Formula; Symmetry; Method; Remark; top zone-centre optical mode [cm^-1]
NiCoTi2Ge2; Pmc21; PET-OMat-S (machine-learned potential); without LO-TO splitting; 305
GaSc3Se3S3; R3; MACE-MPA-0 (machine-learned potential); without LO-TO splitting; 274
Sc2YBN4; Pmmm; r2SCAN; without LO-TO splitting; 740
Y6As2P3Te; C2/m; MACE-MPA-0 (machine-learned potential); without LO-TO splitting; 282
PbSn3Au2; Pn-3m; HSE06; without LO-TO splitting; 129
Ni2VSe6; C2/m; rVV10; without LO-TO splitting; 255
RbKZnSe; F-43m; AM05; without LO-TO splitting; 121
Mo2WNb; Fm-3m; MACE-MPA-0 (machine-learned potential); without LO-TO splitting; 237
AlTaTi; P63/mmc; PET-OMAD-S (machine-learned potential); without LO-TO splitting; 363
Al2CdO4; P-42m; PBEsol; without LO-TO splitting; 724
Hf4Si2CO; P-3m1; SOGGA; without LO-TO splitting; 628
Ag2LuO4; I41/a; MACE-MPA-0 (machine-learned potential); without LO-TO splitting; 526